1. FeCo2NiPd [#2], P-1 order with 60% unlike pairs: EAM (force field) energy relative to the P-1 ordering with 80% unlike pairs 4.442 meV atom⁻¹
2. Ti2TaMoC3 [#1]: DFT-HSE06 (remark: doubtful: it includes the strain energy of another functional's geometry) energy relative to the P-1 ordering with 80% unlike pairs -10.48 meV atom⁻¹